Simulation summary

We ran r²SCAN on r²SCAN+rVV10 geometries on a C atom (in CHCoO2; bonded to H, 2 O and Co) of the adsorbed product of the step O-Co(C5H5)* + HCOOH → O-Co(O2CH)* + CpH (earlier: CoCp2 binds at O-H and loses Cp as CpH) on α-cristobalite SiO2(101) with 4.9 single silanols per nm² (coverage 0.61 per nm²) (remark: the product may have lower forms; less sure, as electrons probably drifted into a level that the hole pulls down) and found that its Q_Bader of C (final state, incl. core-hole charge) is 0.44 e, its C atomic spin moment (core-hole state) is -0.11 μB and its increase in the adsorbate's Bader electron population with the core hole (an overestimate of the charge transfer) is 0.29.

When a C atom (in C2H6In; bonded to 3 H and In, and to Al of the surface) of reacted InMe3 (split into C2H6In (on Al and F) and CH3 (on Al)) on AlN(0001) with 75% F coverage relative to the top-layer Al sites (coverage = 1.00/nm2) is calculated with r²SCAN on r²SCAN+rVV10 geometries (remark: the slab has an unscreened polarization field; other products may be lower), the Bader effective charge of carbon in the ground state is -0.60 e, the Q_Bader of C (final state, incl. core-hole charge) is -1.34 e and the increase in the adsorbate's Bader electron population with the core hole (an overestimate of the charge transfer) is 0.16.

We ran r²SCAN on r²SCAN+rVV10 geometries on a C atom (in C2H6N; bonded to 3 H and N; one of 2 alike) of the adsorbed product of the step Sn(NMe2)4 → Sn(NMe2)3* + NMe2* on bare Ge(100), with buckled dimers (p(2×2)) (coverage 0.78 per nm²) (remark: the product may have lower forms) and found that its Bader effective charge of carbon in the ground state is 0.42 e, its Q_Bader of C (final state, incl. core-hole charge) is -0.75 e and its increase in the adsorbate's Bader electron population with the core hole (an overestimate of the charge transfer) is 0.18.

We ran r²SCAN on r²SCAN+rVV10 geometries on a C atom (bonded to O and 2 C; one of 3 alike) of intact adsorbed Ru(acac)3 on bare Ru(0001) (coverage 0.63 per nm²) (remark: partly dissociated, with a bond stretched by over 18%) and found that its Bader effective charge of carbon in the ground state is 0.72 e, its Q_Bader of C (final state, incl. core-hole charge) is -0.46 e, its increase in the adsorbate's Bader electron population with the core hole (an overestimate of the charge transfer) is 0.93 and its difference between the highest and lowest initial-state C 1s shifts of like atoms is 0.17 eV.

When a C atom (in C2H5; bonded to 3 H and C; one of 2 alike) of the adsorbed product of the step ZnEt* → Zn* + Et* (earlier: ZnEt2 dissociates at its bond to Et) on bare Al(111) surface (coverage = 0.91/nm2) is calculated with r²SCAN on r²SCAN+rVV10 geometries (remark: the product may have lower forms), the Bader effective charge of carbon in the ground state is 0.01 e, the Q_Bader of C (final state, incl. core-hole charge) is -1.11 e, the increase in the adsorbate's Bader electron population with the core hole (an overestimate of the charge transfer) is 0.39 and the difference between the highest and lowest initial-state C 1s shifts of like atoms is 0.06 eV.

We ran r²SCAN on r²SCAN+rVV10 geometries on a C atom (bonded to 3 H and C) of intact adsorbed EtOH on bare zinc-blende ZnS(110) (coverage 0.82 per nm²) and found that its Bader effective charge of carbon in the ground state is 0.05 e, its Q_Bader of C (final state, incl. core-hole charge) is -1.14 e and its increase in the adsorbate's Bader electron population with the core hole (an overestimate of the charge transfer) is 0.10.

We ran r²SCAN on r²SCAN+rVV10 geometries on a C atom (in C12H33HfN4; bonded to 2 H, N and C; one of 4 alike) of reacted Hf(NEtMe)4 (turned into C12H33HfN4 (with H from the slab, on Hf and O)) on hydroxylated (1̄11) surface of monoclinic HfO₂ (2.3 terminal OH/nm², 2.3 bridging OH/nm², 2.3 H₂O/nm²) (coverage = 0.76/nm2) (remark: other products may be lower) and found that its Bader effective charge of carbon in the ground state is 0.40 e, its Q_Bader of C (final state, incl. core-hole charge) is -0.73 e, its increase in the adsorbate's Bader electron population with the core hole (an overestimate of the charge transfer) is 0.14 and its difference between the highest and lowest initial-state C 1s shifts of like atoms is 0.67 eV.

When a C atom (bonded to 2 H, O and C) of intact adsorbed EtOH on clean Cu₂O(111) surface (coverage = 0.81/nm2) is calculated with r²SCAN on r²SCAN+rVV10 geometries (remark: another termination may be more stable; the surface is metastable, as it has a lower form; includes a rearrangement of the slab), the Bader effective charge of carbon in the ground state is 0.42 e.

We ran r²SCAN on r²SCAN+rVV10 geometries on a C atom (bonded to 3 H and O) of intact adsorbed MeOH on clean silicon (111) surface with its 2×2 adatom–rest-atom reconstruction (coverage = 0.65/nm2) (remark: the real surface's full reconstruction is left out) and found that its Bader effective charge of carbon in the ground state is 0.34 e.

We ran r²SCAN on r²SCAN+rVV10 geometries on a C atom (in C8H21N2Si; bonded to 2 H, N and C; C-N 1.46 Å, C-C 1.52 Å; one of 2 alike) of reacted SiH2(NEt2)2 (split into C8H21N2Si (on W) and H (on W)) on bare W(110) surface (coverage = 0.67/nm2) (remark: other products may be lower) and found that its Bader effective charge of carbon in the ground state is 0.41 e.

We ran DFT-r2SCAN on vanadium (V, which isn't a vacancy) on Si's site next to interstitial C in 4H-SiC (P63mc) (4H polytype, charge +3, on the Si site with 4 C at 1.88 to 1.89 Å) and found that its q_Bader(C) for one atom 0.9 Å from the defect center is -0.49 e, its q_Bader(C) for one atom 1.5 Å from the defect center is -1.46 e, its mean Bader charge on the 2 C atoms in the lower-valued of 2 groups at 2.1 Å from the defect centre is -2.22 e, its Bader charge on a single C atom at 2.1 Å from the defect centre, the higher of 2 distinct values there is -1.56 e, its q_Bader(Si) for one atom 2.9 Å from the defect center is 2.53 e and its q_Bader(C) for one atom 2.9 Å from the defect center is -2.58 e.

We ran DFT-r2SCAN on interstitial carbon (Cᵢ) diffusion in Ti₂AlN (P6₃/mmc) (C substitutional on a N site by kick-out in the ground state, highest saddle of 3D migration, C coordinated by 1 N) and found that its QTAIM atomic charge q(C) is -0.70 e and its carbon atomic volume V from Bader partitioning is 9.8 Å^3.

When a C atom (bonded to O and 2 C, and to O of the surface) of intact adsorbed hexafluoroacetylacetone (enol) on clean (0001) surface of hexagonal La₂O₃ (coverage = 0.83/nm2) is calculated with r²SCAN on r²SCAN+rVV10 geometries (remark: a little less sure, as it converged slowly), the Q_Bader of C (final state, incl. core-hole charge) is -0.01 e and the increase in the adsorbate's Bader electron population with the core hole (an overestimate of the charge transfer) is 0.65.